Computed values

crystal	space group	case	functional	site spin magnetisation (Voronoi-cell integration) [electrons]	s contribution to the site's PAW-sphere spin magnetisation [electrons]	net p-electron spin within the atom's projector augmented-wave sphere [electrons]	d contribution to the site's PAW-sphere spin magnetisation [electrons]
diamond cubic Si	Fd-3m	Ge on Si's site next to interstitial Co, charge +1, spin 1, about C2v symmetry, nucleus: Si with 4 Si at 2.36 to 2.39 Å and 1 Co at 2.75 Å, 2.75 Å from the atom with the most spin, mean of 4 alike	hybrid DFT (HSE06)	-0.007	0.002	-0.005	0.002